According to r2SCAN, InZn4As3 (space group R-3m) has a bulk modulus B_0 of 43 GPa. At the r2SCAN level, Al6Ga2Fe (space group P-62m) shows a bulk modulus B_0 of 89 GPa. At the r2SCAN level, LaBS3 (space group C2/m) shows a bulk modulus B_0 of 64 GPa. At the r2SCAN level, double perovskite NbLuSr2O6 shows a bulk modulus B_0 of 154 GPa. According to r2SCAN, NH4CsF2 (space group Pnma) has a bulk modulus B_0 of 18 GPa. According to r2SCAN+rVV10, Nd5Sb3 (space group P63/mcm) has a bulk modulus B_0 of 66 GPa. According to r2SCAN, In2Ag2GeO6 (space group C2/m) has a bulk modulus B_0 of 91 GPa. At the r2SCAN level, Al3PdCa (space group Pnma) shows a bulk modulus B_0 of 80 GPa.